Computed values

a gas-phase ligand-exchange intermediate (reactants MoF6 + AlCl3, products MoClF5 + AlCl2F) (singlet, with both the reactant and the product bonds) was studied in ωB97M-V//ωB97X-D3(BJ) (remark: not checked against measurements), where its ΔH_298 with respect to the isolated reactants equals -43.0 kJ/mol.
Within r2SCAN-D4//ωB97X-D3(BJ), the reactant complex of the gas-phase ligand exchange Pt(CH2CHCH2)2 + Al(CH3)3 → Pt(CH2CHCH2)(CH3) + Al(CH2CHCH2)(CH3)2 (singlet) (remark: not checked against measurements) is found to have a ΔH_298 with respect to the isolated reactants of -51.6 kJ/mol.
Within PBE0-D3(BJ)//ωB97X-D3(BJ), the product complex of the gas-phase ligand exchange SnCl2 + Zn(C2H5)2 → Sn(C2H5)Cl + Zn(C2H5)Cl (singlet) (remark: not checked against measurements) is found to have a ΔH_298 with respect to the isolated reactants of -114.3 kJ/mol.
the reactant complex of the gas-phase abstraction Ru(C6H6)(chd) + NH2 → Ru(cyclo[CH2CHCHCHCHCH])(C6H6) + NH3 (doublet; chd: 1,3-cyclohexadiene) was studied in ωB97M-V//ωB97X-D3(BJ) (remark: not checked against measurements), where its ΔH_298 with respect to the isolated reactants equals -11.3 kJ/mol.
Within r2SCAN-D4//ωB97X-D3(BJ), the reactant complex of the gas-phase ligand exchange Ir(acac)(CO)2 + Al(CH3)2Cl → IrCl(CO)2 + Al(acac)(CH3)2 (singlet; acac: acetylacetonate) (remark: not checked against measurements) is found to have a ΔH_298 with respect to the isolated reactants of -58.6 kJ/mol.
Within PW6B95-D3(BJ)//ωB97X-D3(BJ), the reactant complex of the gas-phase reaction HfCp2Cl2 + Si(OH)(CH3)(OSiH3)2 → Hf(OSi(CH3)(OSiH3)2)CpCl2 + CpH (singlet; second reactant: a molecular model of a silanol beside a methyl; surface modeled: a low-k organosilicate) (remark: not checked against measurements) is found to have a ΔH_298 with respect to the isolated reactants of -41.5 kJ/mol.
Within PBE0-D3(BJ)//ωB97X-D3(BJ), the reactant complex of the gas-phase ligand exchange Pt(MeCp)(CH3)3 + AlI3 → Pt(MeCp)(CH3)2I + Al(CH3)I2 (multiplicity = 1) (remark: not checked against measurements) is found to have a ΔH_298 with respect to the isolated reactants of -107.4 kJ/mol.
Within ωB97M-V//ωB97X-D3(BJ), the reactant complex of the gas-phase reaction HfCpCl3 + B(OH)(OSiH3)2 → Hf(OB(OSiH3)2)CpCl2 + HCl (singlet; second reactant: a molecular model of boron's hydroxyl; surface modeled: silica) (remark: not checked against measurements) is found to have a ΔH_298 with respect to the isolated reactants of -40.6 kJ/mol.
the reactant complex of the gas-phase reaction CoCp(CO) + Si(OH)(NH2)3 → CoH(OSi(NH2)3)Cp(CO) (triplet; second reactant: a molecular model of a silanol on nitride; surface modeled: silicon nitride) was studied in r2SCAN-D4//ωB97X-D3(BJ) (remark: not checked against measurements), where its ΔH_298 with respect to the isolated reactants equals -67.3 kJ/mol.
the reactant complex of the gas-phase reaction MoF6 + Si(NH2)4 → Mo(NH2)F5 + SiF(NH2)3 (singlet; second reactant: a molecular model of an amino group; surface modeled: silicon nitride) was studied in PW6B95-D3(BJ)//ωB97X-D3(BJ) (remark: not checked against measurements), where its ΔH_298 with respect to the isolated reactants equals -66.1 kJ/mol.
Within PW6B95-D3(BJ)//ωB97X-D3(BJ), the reactant complex of the gas-phase oxidative addition Rh(acac)(cod) + HCl → RhH(acac)(cod)Cl (singlet; acac: acetylacetonate, cod: 1,5-cyclooctadiene) (remark: not checked against measurements) is found to have a ΔH_298 with respect to the isolated reactants of -29.2 kJ/mol.
the association complex formed by MoCl4 and Si2H6 in the gas phase before they exchange ligands to yield MoHCl3 and SiH3SiH2Cl (triplet spin state) was studied in PW6B95-D3(BJ)//ωB97X-D3(BJ) (remark: not checked against measurements), where its ΔH_298 with respect to the isolated reactants equals -18.1 kJ/mol.
Within PW6B95-D3(BJ)//ωB97X-D3(BJ), an intermediate of the gas-phase reaction Ru(C2H5)Cp(CO)2 + Si(NH2)4 → Ru(NH2)Cp(CO)2 + Si(NH2)3(CH2CH3) (singlet, with both the old and the new bonds, off the path; second reactant: a molecular model of an amino group; surface modeled: silicon nitride) (remark: not checked against measurements) is found to have a ΔH_298 with respect to the isolated reactants of 148.7 kJ/mol.
Within r2SCAN-D4//ωB97X-D3(BJ), the reactant complex of the gas-phase insertion Pt(MeCp)(CH3)3 + SiH2 → Pt(SiH2CH3)(MeCp)(CH3)2 (multiplicity = 1) (remark: not checked against measurements) is found to have a ΔH_298 with respect to the isolated reactants of -38.7 kJ/mol.
the entrance-channel complex of the gas-phase Co(CO)3 + SiH2Cl2 → CoH(SiHCl2)(CO)3 oxidative addition (2S+1 = 2) was studied in r2SCAN-D4//ωB97X-D3(BJ) (remark: not checked against measurements), where its ΔH_298 with respect to the isolated reactants equals -44.6 kJ/mol.
Within r2SCAN-D4//ωB97X-D3(BJ), a gas-phase ligand-exchange intermediate (reactants TiI4 + Al(CH3)2Cl, products TiClI3 + Al(CH3)2I) (singlet, with both the reactant and the product bonds) (remark: not checked against measurements) is found to have a ΔH_298 with respect to the isolated reactants of -33.6 kJ/mol.
Within PBE0-D3(BJ)//ωB97X-D3(BJ), the gas-phase association complex of MoCl5 and cyclo-(OSiH2OSiH2OSiH2OSiH2) preceding formation of Mo(OSiH2OSiH2OSiH2OSiH2Cl)Cl4 (doublet; second reactant: a molecular model of a siloxane ring of four Si; surface modeled: silica) (remark: not checked against measurements) is found to have a ΔH_298 with respect to the isolated reactants of -35.2 kJ/mol.
Within PW6B95-D3(BJ)//ωB97X-D3(BJ), the product complex of the gas-phase protolysis ScCp3 + HCl → ScCp2Cl + CpH (multiplicity = 1) (remark: not checked against measurements) is found to have a ΔH_298 with respect to the isolated reactants of -131.2 kJ/mol.
Within ωB97M-V//ωB97X-D3(BJ), a gas-phase ligand-exchange intermediate (reactants Ni(CH2CHCH2)2 + SiH2Cl2, products Ni(CH2CHCH2)Cl + SiH2ClCH2CHCH2) (singlet, whose only reacting bonds are the old Ni-C and the new Ni-Cl and the new Si-C, off the path) (remark: not checked against measurements) is found to have a ΔH_298 with respect to the isolated reactants of 49.7 kJ/mol.
the pre-reactive complex of the abstraction RhH(CO)4 + H → Rh(CO)4 + H2 in the gas phase (2S+1 = 2) was studied in PBE0-D3(BJ)//ωB97X-D3(BJ) (remark: not checked against measurements), where its ΔH_298 with respect to the isolated reactants equals 0.0 kJ/mol.
the product complex of the gas-phase reaction Si(CH3)3(OCH3) + Si(OH)(OSiH3)3 → Si(CH3)3(OSi(OSiH3)3) + CH3OH (singlet; second reactant: a molecular model of a lone silanol; surface modeled: silica) was studied in ωB97M-V//ωB97X-D3(BJ) (remark: not checked against measurements), where its ΔH_298 with respect to the isolated reactants equals -58.3 kJ/mol.
Within ωB97M-V//ωB97X-D3(BJ), the reactant complex (RC) of the protolysis TaCl5(g) + N2H4(g) → Ta(NH2NH)Cl4(g) + HCl(g) (multiplicity = 1) (remark: not checked against measurements) is found to have a ΔH_298 with respect to the isolated reactants of -126.5 kJ/mol.
Within PBE0-D3(BJ)//ωB97X-D3(BJ), the product adduct of the vapor-phase abstraction step WBr5 + CH3 → WBr4 + CH3Br (triplet spin state) (remark: not checked against measurements; strong spin-orbit coupling is left out) is found to have a ΔH_298 with respect to the isolated reactants of -147.6 kJ/mol.
the pre-reaction complex of the gas-phase reaction MoOCl4 + Si(OH)(OSiH3)3 → MoO(OH)Cl3 + SiCl(OSiH3)3 (singlet; second reactant: a molecular model of a lone silanol; surface modeled: silica) was studied in r2SCAN-D4//ωB97X-D3(BJ) (remark: not checked against measurements), where its ΔH_298 with respect to the isolated reactants equals -62.7 kJ/mol.
an intermediate of the gas-phase ligand exchange AlF3 + BCl3 → AlClF2 + BCl2F (singlet, with both the old and the new bonds) was studied in r2SCAN-D4//ωB97X-D3(BJ) (remark: not checked against measurements), where its ΔH_298 with respect to the isolated reactants equals -73.2 kJ/mol.
Within PW6B95-D3(BJ)//ωB97X-D3(BJ), the exit-channel complex of the gas-phase BBr3 + Al(CH3)3 → BBr2CH3 + Al(CH3)2Br ligand exchange (multiplicity = 1) (remark: not checked against measurements) is found to have a ΔH_298 with respect to the isolated reactants of -168.8 kJ/mol.
Within r2SCAN-D4//ωB97X-D3(BJ), an intermediate in the insertion Ti(CH3)Cl3(g) + SiH2(g) → Ti(SiH2Cl)(CH3)Cl2(g) (singlet, with both the reactant and the product bonds) (remark: not checked against measurements) is found to have a ΔH_298 with respect to the isolated reactants of -143.4 kJ/mol.
Within ωB97M-V//ωB97X-D3(BJ), the product complex of the gas-phase protolysis Ni(CH2CHCH2)Cp + HCl → Ni(CH2CHCH2)Cl + CpH (singlet) (remark: not checked against measurements) is found to have a ΔH_298 with respect to the isolated reactants of -39.3 kJ/mol.
Within PW6B95-D3(BJ)//ωB97X-D3(BJ), the exit-channel complex of the gas-phase AlF3 + TiCl4 → AlClF2 + TiCl3F ligand exchange (multiplicity = 1) (remark: not checked against measurements) is found to have a ΔH_298 with respect to the isolated reactants of -108.4 kJ/mol.
the product complex of the gas-phase reaction Ru(C2H5)Cp(CO)2 + Si(O)(OSiH3)3 → Ru(CH3CH)Cp(CO)2 + Si(OH)(OSiH3)3 (doublet; second reactant: a molecular model of a non-bridging oxygen, which is an Si-O radical; surface modeled: silica) was studied in ωB97M-V//ωB97X-D3(BJ) (remark: not checked against measurements), where its ΔH_298 with respect to the isolated reactants equals -152.5 kJ/mol.
Within PW6B95-D3(BJ)//ωB97X-D3(BJ), a gas-phase ligand-exchange intermediate (reactants B(CH3)3 + AlH3, products BH(CH3)2 + AlH2(CH3)) (singlet, with both the reactant and the product bonds) (remark: not checked against measurements) is found to have a ΔH_298 with respect to the isolated reactants of -77.8 kJ/mol.
the reactant complex of the gas-phase oxidative addition Rh(C2H4)(acac) + Si2H6 → Rh(C2H4)(SiH3)2(acac) (singlet; acac: acetylacetonate) was studied in r2SCAN-D4//ωB97X-D3(BJ) (remark: not checked against measurements), where its ΔH_298 with respect to the isolated reactants equals -187.8 kJ/mol.